Calculated properties

ceria (CeO₂) [Fm-3m] by vdW-DF2 => lattice parameter along the a axis 5.587 Å [experiment: a = 5.411 Å (fluorite, powder, after six TPR/OSC redox cycles, XRD)]